Computed values

According to r2SCAN meta-GGA, a (001)-oriented CrWB surface (Pnma) (10.6 Å film) has a nearest-neighbor distance averaged over all atoms of 2.181 angstrom, a geometric slab thickness excluding atomic radii of 9.152 angstrom and a minimum interatomic distance of 2.080 angstrom.
At the r2SCAN meta-GGA level, a (11-20)-oriented Zr4C2TeSe surface (P-6m2) (3.5 Å film) shows a nearest-neighbor distance averaged over all atoms of 2.350 angstrom, a geometric slab thickness excluding atomic radii of 3.711 angstrom and a minimum interatomic distance of 2.177 angstrom.